Calculated properties

Compound & Symmetry & System & Functional & CBM depth below vacuum [eV] \\
\hline
Se2 Sm1 Tl1 & R-3m & (11-20) surface, 4.2 Å film & mBEEF & 4.96 \\